DFT results

With HSE06, we obtain for LiGaSe2 (I-42d) an elastic constant C33 of 56.99 GPa, an elastic constant C44 of 29.75 GPa, a highest zone-centre vibration of the computed cell of 337.7 cm⁻¹, a Poisson's ratio (Hill average) of 0.285, a longitudinal speed of sound in a polycrystal of 3.974 km/s and a transverse speed of sound in a polycrystal of 2.180 km/s.

With PBEsol, we obtain for Ir4Cu (I4/m) an elastic constant C33 of 524.7 GPa, an elastic constant C44 of 212.2 GPa, a Poisson's ratio (Hill average) of 0.278, a longitudinal speed of sound in a polycrystal of 5.311 km/s, a transverse speed of sound in a polycrystal of 2.945 km/s and an elastic Debye temperature of 409.2 K.

Calculations on Ta3Nb2Ag (P4/mmm) with PBEsol yield an elastic constant C33 of 243.2 GPa, an elastic constant C44 of 52.37 GPa, a Drude plasma energy (mean over directions) of 5.268 eV, a Drude plasma energy (in the basal plane) of 5.855 eV, a Drude plasma energy (along c) of 3.833 eV and a resistivity times mean free path, ρλ (mean over directions) of 8.710 10⁻¹⁶ Ω m².

With HSE06, we obtain for Hf3TiP4 (P3m1) an elastic constant C33 of 282.4 GPa, an elastic constant C44 of 144.3 GPa, a Poisson's ratio (Hill average) of 0.245, a longitudinal speed of sound in a polycrystal of 5.722 km/s, a transverse speed of sound in a polycrystal of 3.327 km/s and an elastic Debye temperature of 425.6 K.